| Crystal | Symmetry | Functional | Result |
|---|---|---|---|
| Rb4PtO2 | R-3m, #166 | HSE06 | theoretical bandgap energy 2.20 eV |
| RbMnSnBr5 | C2/c, #15 | HSE06 | size of the largest magnetic moment inside any manganese atomic sphere 4.43 μ_B |